Calculated properties

DFT-r2SCAN run on AcLiOTe in No. 129 finished: n-type DOS effective mass = 0.42 m0, effective density of states in the conduction band at 300 K = 6.9e+18 cm⁻³, energy separation to the next conduction band = 0.58 eV, hole mass = 0.65 m0, valence band DOS mass = 2.7 m0, effective density of states at the valence band edge at 300 K = 1.1e+20 cm⁻³